Calculated properties

We ran DFT-PBEsol on Zn2Ru2YC (P4/mmm) and found that its bulk resistivity × MFP, basal plane is 13.37 10⁻¹⁶ Ω m², its ρλ figure of merit for c-axis transport is 19.79 10⁻¹⁶ Ω m², its Voigt-Reuss-Hill Poisson ratio ν_VRH is 0.281, its longitudinal sound velocity vl (polycrystalline) is 6.029 km s⁻¹, its speed of sound (shear waves, polycrystal) is 3.325 km s⁻¹ and its elastic Debye temperature θD is 450.5 K.
We ran OFR2 on fcc platinum ([001] axis strained by +3%, remaining dimensions unchanged) and found that its bulk resistivity × MFP, basal plane is 3.616 10⁻¹⁶ Ω m², its ρλ figure of merit for c-axis transport is 3.692 10⁻¹⁶ Ω m², its energy relative to the unstrained structure is 14.17 meV/atom and its σ_uniaxial (tensile > 0) is 9.591 GPa.
When AlVPd2 (P4/mmm) is calculated with DFT-r2SCAN, the bulk resistivity × MFP, basal plane is 7.692 10⁻¹⁶ Ω m² and the ρλ figure of merit for c-axis transport is 8.973 10⁻¹⁶ Ω m².
We ran DFT-r2SCAN on trigonal barium disilicide (P-3m1) (-1.5% biaxial strain parallel to (0001)) and found that its bulk resistivity × MFP, basal plane is 27.22 10⁻¹⁶ Ω m², its ρλ figure of merit for c-axis transport is 33.51 10⁻¹⁶ Ω m², its energy relative to the unstrained structure is 5.155 meV/atom and its avg. in-plane stress (+ = tension) is -2.219 GPa.
We ran DFT-r2SCAN on ZnCuBa2 (R3m) and found that its bulk resistivity × MFP, basal plane is 16.95 10⁻¹⁶ Ω m² and its ρλ figure of merit for c-axis transport is 24.93 10⁻¹⁶ Ω m².
We ran DFT-r2SCAN on ruthenium monoboride (I4_1md) and found that its bulk resistivity × MFP, basal plane is 9.749 10⁻¹⁶ Ω m², its ρλ figure of merit for c-axis transport is 10.15 10⁻¹⁶ Ω m² and its relative energy E_rel (reference: P-6m2 structure) is 78.49 meV/atom.
We ran DFT-r2SCAN on InZnTiZr (P4mm) and found that its bulk resistivity × MFP, basal plane is 10.81 10⁻¹⁶ Ω m² and its ρλ figure of merit for c-axis transport is 29.37 10⁻¹⁶ Ω m².
When TiCuIn (P63/mmc) is calculated with DFT-PBEsol, the bulk resistivity × MFP, basal plane is 24.49 10⁻¹⁶ Ω m², the ρλ figure of merit for c-axis transport is 4.473 10⁻¹⁶ Ω m², the Voigt-Reuss-Hill Poisson ratio ν_VRH is 0.294, the longitudinal sound velocity vl (polycrystalline) is 5.051 km s⁻¹, the speed of sound (shear waves, polycrystal) is 2.727 km s⁻¹ and the elastic Debye temperature θD is 358.5 K.